Simulation summary

Sr3SiO5(101)/SnO2(110) stack
functional: r2SCAN+rVV10 with HSE06 band edges
valence band lineup (Sr3SiO5 measured from SnO2): 1.36 eV
conduction band lineup (Sr3SiO5 measured from SnO2): 4.12 eV

F-43m GaSb(110) on Pn-3m Cu2O(110)
functional: r2SCAN+rVV10 with HSE06 band edges
valence band lineup (GaSb measured from Cu2O): 1.02 eV
conduction band lineup (GaSb measured from Cu2O): -0.32 eV

Fm-3m MgO(100) on P4/ncc Sr3SiO5(101)
functional: r2SCAN+rVV10 with HSE06 band edges
valence band lineup (MgO measured from Sr3SiO5): -0.29 eV
conduction band lineup (MgO measured from Sr3SiO5): 0.79 eV

Y2Si2O7(110)/InSe(0001) [P6_3/mmc] stack
functional: r2SCAN+rVV10 with HSE06 band edges
valence band lineup (Y2Si2O7 measured from InSe): -1.82 eV
conduction band lineup (Y2Si2O7 measured from InSe): 3.67 eV

C2/m SrBi2O4(100) on I-42d CuGaTe2(110)
functional: r2SCAN+rVV10 with HSE06 band edges
valence band lineup (SrBi2O4 measured from CuGaTe2): -2.65 eV
conduction band lineup (SrBi2O4 measured from CuGaTe2): -0.31 eV

InGaO3(10-10)/YSF(0001) stack
functional: r2SCAN+rVV10 with HSE06 band edges
valence band lineup (InGaO3 measured from YSF): -1.26 eV
conduction band lineup (InGaO3 measured from YSF): -1.49 eV

SrSiO3(10-1)/cubic ZrO2(111) stack
functional: r2SCAN+rVV10 with HSE06 band edges
valence band lineup (SrSiO3 measured from ZrO2): -1.23 eV
conduction band lineup (SrSiO3 measured from ZrO2): 0.23 eV

P-4m2 AlInP2(100) [zincblende (110)] on F-43m GaP(110)
functional: HSE06 hybrid DFT
remark: not checked against measurements
valence band lineup (AlInP2 measured from GaP): 0.00 eV
conduction band lineup (AlInP2 measured from GaP): -0.03 eV

P63/mmc MoSe2(0001) on P-6c2 BaTiSi3O9(0001)
functional: r2SCAN+rVV10 with HSE06 band edges
valence band lineup (MoSe2 measured from BaTiSi3O9): 2.54 eV
conduction band lineup (MoSe2 measured from BaTiSi3O9): -1.13 eV

Si3Ge(112) [diamond structure (110)]/GaAs(110) stack
functional: r2SCAN+rVV10
remark: not checked against measurements
valence band lineup (Si3Ge measured from GaAs): 0.04 eV
conduction band lineup (Si3Ge measured from GaAs): -0.43 eV

cubic HfO2(110)/SnS(100) stack
functional: r2SCAN+rVV10 with HSE06 band edges
valence band lineup (HfO2 measured from SnS): -2.59 eV
conduction band lineup (HfO2 measured from SnS): 1.62 eV

Ge(110)/CuGaSe2(110) stack
functional: HSE06 hybrid DFT
valence band lineup (Ge measured from CuGaSe2): 0.88 eV
observed: the interface of Ge with CuGaSe2: valence band offset = 0.62 eV (in size, amorphous Ge on fractured CuGaSe2, staggered gaps, photoemission)

NiO(100)/PbSe(100) stack
functional: r2SCAN+rVV10 with HSE06 band edges
valence band lineup (NiO measured from PbSe): -1.03 eV

BeTe(110)/ZnSnP2(110) stack
functional: r2SCAN+rVV10 with HSE06 band edges
remark: not checked against measurements
valence band lineup (BeTe measured from ZnSnP2): 0.11 eV
conduction band lineup (BeTe measured from ZnSnP2): 0.77 eV

Fm-3m KBr(110) on P21/m V2O5(001)
functional: r2SCAN+rVV10 with HSE06 band edges
valence band lineup (KBr measured from V2O5): 2.10 eV
conduction band lineup (KBr measured from V2O5): 4.78 eV

AgGaS2(110)/AgAlS2(110) stack, coincidence cell 2
functional: HSE06 hybrid DFT
remark: not checked against measurements
valence band lineup (AgGaS2 measured from AgAlS2): 0.31 eV
conduction band lineup (AgGaS2 measured from AgAlS2): -0.60 eV